First-principles data

PET-OMat-S (machine-learned potential) gives a sheet of InSe (+0.75% biaxial strain in its plane) an energy difference ΔE with respect to the unstrained lattice of 0.790 meV atom⁻¹ and a mean in-plane 2D stress (positive = tensile) of 0.459 N/m.